Calculated properties

* Al2 Ru1 Y1 in #63: DFT-HSE06 lowest zone-centre optic mode frequency (negative when imaginary) 78.23 cm-1
* Al1 In3 P3 Sb1 in #25: DFT-PBEsol lowest zone-centre optic mode frequency (negative when imaginary) 58.96 cm-1